TaAlB (C2/c), Ga substituting for B, 1 in 10
functional: GGA-PBEsol
energy of substitution: 2.78 eV

D03 Fe3Si, substitutional cobalt on the silicon site (Co_{Si}), sublattice concentration 1/8
functional: GGA-PBEsol
energy of substitution: 1.83 eV

SnGe11 (Pm, #6), substitutional aluminum on the germanium site (Al_{Ge}) (site 1 of 11), sublattice concentration 1/44
functional: SevenNet-0 (machine-learned potential)
energy of substitution: -0.01 eV

Zn3Al2Sn3N8 (Pm), Ge substituting for Sn (site 1 of 3), 1 in 6
functional: LDA
remark: doubtful: it includes the strain energy of another functional's geometry
energy of substitution: -1.16 eV

KBrF4 (I4/mcm), Cs substituting for K, 1 in 4
functional: PBEsol+D3(BJ)
energy of substitution: 0.18 eV

NaCaVO4 (Cmcm, #63), substitutional zirconium on the vanadium site (Zr_{V}), sublattice concentration 1/4
functional: LDA
remark: doubtful: it includes the strain energy of another functional's geometry
energy of substitution: 1.82 eV

BaFeAl3 (Pm-3m, #221), substitutional copper on the iron site (Cu_{Fe}), sublattice concentration 1/7
functional: r²SCAN+rVV10
remark: doubtful: it includes the strain energy of another functional's geometry
energy of substitution: 0.92 eV

La3Pd4Ge4 (C2/m, #12), substitutional gallium on the germanium site (Ga_{Ge}) (5-fold site), sublattice concentration 1/12
functional: r²SCAN+SOC
remark: doubtful: it includes the strain energy of another functional's geometry
energy of substitution: 0.08 eV